DFT results

According to r2SCAN+rVV10, Ba2Sr5Sb3O2 in I4/mmm has a resistivity times mean free path along worst axis of 260 ×10⁻¹⁶ Ω m² and a spin polarisation of current of 27 %.
At the r2SCAN level, YbAu$_{2}$ intermetallic in I4/mmm, #139 shows a resistivity times mean free path along worst axis of 15.7 ×10⁻¹⁶ Ω m².
At the r2SCAN level, La$_{2}$Pd$_{3}$Zn$_{4}$Al intermetallic in P$\bar{4}$m2, #115 shows a resistivity times mean free path along worst axis of 30.0 ×10⁻¹⁶ Ω m².
At the r2SCAN level, Y3CrC3 in Cmcm shows a resistivity times mean free path along worst axis of 59.9 ×10⁻¹⁶ Ω m² and a spin polarisation of current of 18 %.
According to r2SCAN, SrPd3Be2 in P6/mmm has a resistivity times mean free path along worst axis of 24.0 ×10⁻¹⁶ Ω m².
According to r2SCAN, the tantalum vanadium carbide TaV$_{2}$C$_{2}$ in R$\bar{3}$m, #166 has a resistivity times mean free path along worst axis of 10.6 ×10⁻¹⁶ Ω m².
According to r2SCAN, Sc$_{4}$Ir$_{2}$PtZn intermetallic in R$\bar{3}$m, #166 has a resistivity times mean free path along worst axis of 17.2 ×10⁻¹⁶ Ω m².
At the r2SCAN level, Sc$_{3}$PTe$_{2}$ in C2/m, #12 shows a resistivity times mean free path along worst axis of 40.4 ×10⁻¹⁶ Ω m².
According to r2SCAN, the calcium palladium silicide CaPd$_{2}$Si$_{2}$ in I4/mmm, #139 has a resistivity times mean free path along worst axis of 11.6 ×10⁻¹⁶ Ω m².
According to r2SCAN, PdCu$_{5}$Ga$_{2}$ intermetallic in Pbam, #55 has a resistivity times mean free path along worst axis of 10.1 ×10⁻¹⁶ Ω m².
At the r2SCAN level, Y$_{2}$Ni$_{2}$Al intermetallic in Cmmm, #65 shows a resistivity times mean free path along worst axis of 25.6 ×10⁻¹⁶ Ω m².
According to r2SCAN, Y4Mg3 in I4/mmm has a resistivity times mean free path along worst axis of 44.4 ×10⁻¹⁶ Ω m² and a spin polarisation of current of -9 %.
At the r2SCAN level, Hf$_{6}$Si$_{2}$B in P$\bar{6}$2m, #189 shows a resistivity times mean free path along worst axis of 44.7 ×10⁻¹⁶ Ω m².
According to r2SCAN, NiPdAu intermetallic in P4/nmm, #129 has a resistivity times mean free path along worst axis of 11.8 ×10⁻¹⁶ Ω m² and a spin polarisation of current of 30 %.
According to r2SCAN+rVV10, Bi$_{3}$Te$_{2}$Se$_{2}$ in C2/m, #12 has a resistivity times mean free path along worst axis of 52.3 ×10⁻¹⁶ Ω m².
According to r2SCAN, CaMg$_{2}$Ni intermetallic in Cmcm, #63 has a resistivity times mean free path along worst axis of 17.4 ×10⁻¹⁶ Ω m².